DFT results

* MgCdSc3Ag [I4/mmm]: r²SCAN density 4.886 g/cc, average nearest-neighbor distance 3.005 Å, cell length a 4.912 Å, lattice constant c 21.38 Å, average nearest-neighbor distance around Mg (CN = 14) 3.257 Å, average nearest-neighbor distance around Cd (CN = 14) 3.260 Å